Crystal; Case; Theory; Remark; Result
WSi₂(112) surface reaction SiHCl₃* → SiCl₃* + H* (tetragonal structure, Si-terminated slab, 14.5 at./nm² of preadsorbed Si); slab cell with a surface area of 1.24 nm²; r²SCAN+rVV10//rev-vdW-DF2; "the same calculation in rev-vdW-DF2 missed its lab check on clean surfaces' barriers; the search may have missed a lower arrangement of the layer"; "energy of the transition state relative to the gas-phase reactant 0.03 eV; energy of the transition state less that on the clean surface, both relative to the gas -0.08 eV"
the reaction AlI3* → AlI2* + I* on Al/Sc-terminated Al3Sc(111) precovered with 8.6 Cl per nm²; 1.16 nm² cell; r²SCAN+rVV10//rev-vdW-DF2; "the same calculation in rev-vdW-DF2 missed its lab check on clean surfaces' barriers; the saddle has no imaginary mode on a rigid slab; any barrier to entering the layer is left out"; energy of the transition state relative to the gas-phase reactant 0.23 eV
elementary step SiH₃Cl* → SiH₂Cl* + H* on tetragonal MoSi₂(112) (Si termination) with PF₃ pre-adsorbed at 4.0 per nm²; slab cell with a surface area of 1.24 nm²; r²SCAN+rVV10//rev-vdW-DF2; "the same calculation in rev-vdW-DF2 missed its lab check on clean surfaces' barriers; the layer has a lower arrangement that the search missed; the search may have missed a lower arrangement of the layer"; "energy of the transition state relative to the gas-phase reactant -0.03 eV; energy of the transition state less that on the clean surface, both relative to the gas -0.04 eV"
the reaction IrCl(CO)3* → IrCl(CO)2* + CO* on Al/Ir-terminated IrAl(110) precovered with 15.6 Ir per nm²; 1.02 nm² cell; rev-vdW-DF2; "this method missed its lab check on clean surfaces' barriers; the barrier may be far too high, as the path may not begin at the reactant's lowest pose"; energy of the transition state relative to the gas-phase reactant -3.46 eV
reaction Ir(EtCp)(cod)* → Ir(EtCp)* + cod* on Ir(211) precovered with 7.7 NH per nm²; 1.82 nm² cell, cod: 1,5-cyclooctadiene; r²SCAN+rVV10//rev-vdW-DF2; "the same calculation in rev-vdW-DF2 missed its lab check on clean surfaces' barriers; the path may rise further; only an estimate, as no saddle converged"; energy of the transition state relative to the gas-phase reactant 1.13 eV
HI* → H* + I* on CH₂CHCHCH₂-precovered Mo(110) (1.8 CH₂CHCHCH₂/nm²); slab cell with a surface area of 1.12 nm²; r²SCAN+rVV10//rev-vdW-DF2; "the same calculation in rev-vdW-DF2 missed its lab check on clean surfaces' barriers; the layer has a lower arrangement that the search missed; any barrier to entering the layer is left out; the saddle is mainly another motion than the bond's breaking"; energy of the transition state relative to the gas-phase reactant -0.79 eV
SiH₃Cl* → SiH₂Cl* + H* step on Si-terminated CoSi₂(111) at an N,N'-diisopropylacetamidinate (iPr-amd) precoverage of 1.3 nm⁻²; 1.49 nm² cell, iPr-amd: N,N'-diisopropylacetamidinate; rev-vdW-DF2; "this method missed its lab check on clean surfaces' barriers; any barrier to entering the layer is left out; DFT didn't follow the whole path"; energy of the transition state relative to the gas-phase reactant 0.19 eV
reaction Ru(cymene)(tmm)* → Ru(cymene)* + tmm* on Ru(0001) precovered with 5.0 O per nm²; 1.59 nm² cell, cymene: p-cymene, tmm: trimethylenemethane; r²SCAN+rVV10//rev-vdW-DF2; "the same calculation in rev-vdW-DF2 missed its lab check on clean surfaces' barriers; the path may rise further; any barrier to entering the layer is left out; only an estimate, as no saddle converged"; energy of the transition state relative to the gas-phase reactant -0.44 eV
reaction TiCpCl3* → TiCl3* + (Cp)* on Al-terminated γ-TiAl(110) precovered with 19.0 Ti per nm²; slab cell with a surface area of 1.37 nm²; r²SCAN+rVV10//rev-vdW-DF2; "the same calculation in rev-vdW-DF2 missed its lab check on clean surfaces' barriers; the barrier may be far too high, as the path may not begin at the reactant's lowest pose; the surface itself rearranges; the layer rearranges into a lower form than its reference; the path may rise further; only an estimate, as no saddle converged; the slab's lower magnetic state isn't used"; energy of the transition state relative to the gas-phase reactant -5.76 eV
elementary step AlI₃* → AlI₂* + I* on CoAl(110) (Al/Co termination, Cl precoverage 6.6 nm⁻²); slab cell with a surface area of 0.91 nm²; rev-vdW-DF2; "this method missed its lab check on clean surfaces' barriers; the saddle has no imaginary mode on a rigid slab; the layer rearranges into a higher form than its reference, and a lower one may exist; any barrier to entering the layer is left out"; energy of the transition state relative to the gas-phase reactant -0.72 eV
reaction Cu(P(CH3)3)(Cp)* → Cu(P(CH3)3)* + (Cp)* on Al-terminated θ-CuAl2(001) precovered with 15.9 Al per nm²; slab cell with a surface area of 1.83 nm²; optB88-vdW//rev-vdW-DF2; "the same calculation in rev-vdW-DF2 missed its lab check on clean surfaces' barriers; the saddle has no imaginary mode on a rigid slab; the saddle is mainly another motion than the bond's breaking"; "energy of the transition state relative to the gas-phase reactant -1.89 eV; energy of the transition state less that on the clean surface, both relative to the gas 0.01 eV"
reaction Ti(N(CH3)2)2Cl2* → Ti(N(CH3)2)2Cl* + Cl* on Al-terminated Al3Ti(110) precovered with 2.9 N(CH3)2 per nm²; slab cell with a surface area of 1.4 nm²; optB88-vdW//rev-vdW-DF2; "the same calculation in rev-vdW-DF2 missed its lab check on clean surfaces' barriers; the barrier may be too high, as the path starts above the reactants' lowest state; the program warned about an electronic state; the layer rearranges into a higher form than its reference, and a lower one may exist"; "energy of the transition state relative to the gas-phase reactant -0.27 eV; energy of the transition state less that on the clean surface, both relative to the gas 1.44 eV"
reaction Ti(C6H6)2* → Ti(cyclo[CCHCHCHCHCH])(C6H6)* + H* on Si-terminated C54-TiSi2(111) precovered with 8.8 Cl per nm²; slab cell with a surface area of 1.82 nm²; rev-vdW-DF2; "this method missed its lab check on clean surfaces' barriers; the layer has a lower arrangement that the search missed; the barrier may be far too high, as the path may not begin at the reactant's lowest pose; the surface itself rearranges; the layer rearranges into a higher form than its reference, and a lower one may exist; may include a further rebuilding of the surface; any barrier to entering the layer is left out; only an estimate, as no saddle converged"; energy of the transition state relative to the gas-phase reactant -0.32 eV
the reaction O2* → 2 O* on Rh(111) precovered with 3.0 PF3 per nm²; 1.01 nm² cell; RPBE//rev-vdW-DF2; any barrier to entering the layer is left out; energy of the transition state relative to the gas-phase reactant -0.73 eV
reaction Ni(iPr-amd)2* → Ni(iPr-amd)* + iPr-amd* on Ni/Si-terminated NiSi(111) precovered with 2.6 Si per nm²; 1.54 nm² cell, iPr-amd: N,N'-diisopropylacetamidinate; RPBE//rev-vdW-DF2; "the path may rise further; only an estimate, as no saddle converged"; energy of the transition state relative to the gas-phase reactant 1.33 eV
surface reaction RuF₅* → RuF₄* + F* on aluminum-terminated RuAl(100) precovered with 2.8 CH₃CH(CH₂)CH₃/nm²; slab cell with a surface area of 1.07 nm²; r²SCAN+rVV10//rev-vdW-DF2; "the same calculation in rev-vdW-DF2 missed its lab check on clean surfaces' barriers; any barrier to entering the layer is left out"; energy of the transition state relative to the gas-phase reactant -8.10 eV
reaction AlH2(acac)* → AlH(acac)* + H* on Al-terminated NiAl(100); acac: acetylacetonate; optB88-vdW//rev-vdW-DF2; the same calculation in rev-vdW-DF2 missed its lab check; energy of the transition state relative to the gas-phase reactant -3.46 eV
surface reaction Si₂H₆* → SiH₃SiH₂* + H* on silicon-terminated Mo₃Si(110) precovered with 3.7 N(CH₃)₂/nm²; slab cell with a surface area of 1.35 nm²; rev-vdW-DF2; "this method missed its lab check on clean surfaces' barriers; the saddle has no imaginary mode on a rigid slab; the layer rearranges into a higher form than its reference, and a lower one may exist; the search may have missed a lower arrangement of the layer"; "energy of the transition state relative to the gas-phase reactant -1.27 eV; energy of the transition state less that on the clean surface, both relative to the gas 0.12 eV"
the reaction SiH3N(CH3)2* → SiH2N(CH3)2* + H* on Ni-terminated δ-Ni2Si(100) (axes b < a < c) precovered with 5.7 CO per nm²; 1.05 nm² cell; RPBE//rev-vdW-DF2; the layer rearranges into a higher form than its reference, and a lower one may exist; "energy of the transition state relative to the gas-phase reactant -0.37 eV; energy of the transition state less that on the clean surface, both relative to the gas 0.70 eV"
the reaction RhF6* → RhF5* + F* on Al/Rh-terminated RhAl(110) precovered with 4.0 C2H5 per nm²; 1.01 nm² cell; r²SCAN+rVV10//rev-vdW-DF2; "the same calculation in rev-vdW-DF2 missed its lab check on clean surfaces' barriers; the layer rearranges into a higher form than its reference, and a lower one may exist; any barrier to entering the layer is left out; the top lies below the separated reactants or products"; energy of the transition state relative to the gas-phase reactant -7.56 eV
the reaction PtF6* → PtF5* + F* on Si-terminated PtSi(011) (axes b < a < c) precovered with 2.5 H per nm²; 1.58 nm² cell; RPBE//rev-vdW-DF2; "any barrier to entering the layer is left out; further bonds break past the saddle"; energy of the transition state relative to the gas-phase reactant -5.58 eV
reaction SiH₂Cl₂* → SiHCl₂* + H* on Si-terminated MnP-type RhSi(011) (axes b < a < c) precovered with 10.1 F per nm²; slab cell with a surface area of 1.58 nm²; rev-vdW-DF2; "this method missed its lab check on clean surfaces' barriers; the layer has a lower arrangement that the search missed; the surface itself rearranges; counts from the reactant's rearranged layer; may include a further rebuilding of the surface; any barrier to entering the layer is left out"; energy of the transition state relative to the gas-phase reactant -0.32 eV
the reaction SiH2I2* → SiH2I* + I* on Si-terminated TaSi2(10-12) precovered with 7.9 Br per nm²; 1.53 nm² cell; r²SCAN+rVV10//rev-vdW-DF2; "the same calculation in rev-vdW-DF2 missed its lab check on clean surfaces' barriers; the layer has a lower arrangement that the search missed; the surface itself rearranges; the layer rearranges into a higher form than its reference, and a lower one may exist; may include a further rebuilding of the surface; only an estimate, as no saddle converged"; energy of the transition state relative to the gas-phase reactant 2.38 eV